{"compound": "(101) face of α-cristobalite (SiO2) bearing 4.9 single silanols (≡Si–OH) per square nanometre", "system": "reaction Sn-O-H* + SiH(NMe2)3 → Sn-O-SiH(NMe2)2* + HNMe2 (next cycle's ligand exchange; following O-H* + SnCl4 → O-SnCl3* + HCl and then O-SnCl3* + H2O → O-SnCl2(OH)* + HCl and then O-SnCl2(OH)* + H2O → O-SnCl(OH)2* + HCl and then O-SnCl(OH)2* + H2O → O-Sn(OH)3* + HCl; the grafted Sn is bonded to one O and one OH of the surface), 1.63 nm² supercell", "method": "HSE06-D3(BJ)//r²SCAN+rVV10 with a ωB97M-V cluster correction", "remark": "not checked against measurements; includes a rearrangement of the surface; the starting surface has a lower form", "ΔE_ads of the pre-reaction complex (negative when bound) [eV]": -1.12}
{"compound": "Ge(100)-(2×1) with mixed SH/H termination, one SH and one H on every dimer, all SH on a common side of the row", "system": "etch step (*Ge)2(*GeH)Ge(SH) + H2O(g) → (*Ge)2(*GeH)Ge(OH) + H2S(g) (H2O replacing SH), one Ge atom whose starting neighbours are S at 2.26, Ge at 2.45, Ge at 2.46 and Ge at 2.50 Å, A = 1.28 nm²", "method": "ωB97M-V//r²SCAN+rVV10 with a CCSD(T) cluster correction", "remark": "not checked against measurements", "ΔE_ads before reaction (negative if bound) [eV]": -0.39, "ΔE (separated reactants → separated products) [eV]": 0.53, "ΔE from separated reactants to adsorbed products, prior to desorption [eV]": 0.25, "E_des of the gaseous product [eV]": 0.28}